[r2SCAN+rVV10] low-cristobalite SiO2(101) carrying 4.9 single (Q³) SiOH groups per 100 Å², reaction O-ZrI3* + NH3 → O-ZrI2(NH2)* + HI (co-reactant's ligand exchange; following O-H* + ZrI4 → O-ZrI3* + HI; the grafted Zr is bonded to one O and one OH of the surface), lateral cell size 1.63 nm²: TS bond length of the new Zr-N bond = 2.14 Å, TS bond length of the new H-O bond = 1.11 Å, TS bond length of the new H-I bond = 1.73 Å, TS bond length of the scissile N-H bond = 1.43 Å, TS bond length of the scissile O-H bond = 1.55 Å, TS bond length of the scissile Zr-I bond = 4.18 Å